Simulation summary

bare anatase TiO2(101), reaction MeOH → OMe* + H* (dissociative adsorption), 1.16 nm² cell / r2SCAN+rVV10 (remark: charges from the smooth valence density) / effective Bader charge at the TS geometry of the Ti atom taking part in the reaction: 2.34 e / effective Bader charge at the TS geometry of the H atom taking part in the reaction: 0.65 e